ZnAgHf, thin film exposing the (100) face, approximately 8 Å thick, indexed in the unit cell of the ordered structure by DFT-PBEsol → unit cell dimension a 3.110 Å, unit-cell edge length b 10.72 Å, mean distance to the closest neighbouring atom 2.724 Å, thickness between the outermost atoms 6.634 Å
Sn2Cu3Pd4 [#12] by DFT-r2SCAN → unit cell dimension a 8.264 Å, unit-cell edge length b 4.077 Å, length of lattice vector c 8.200 Å, mass density 10.51 g/cc, mean distance to the closest neighbouring atom 2.649 Å, cell angle beta (conventional cell) 102.5 degrees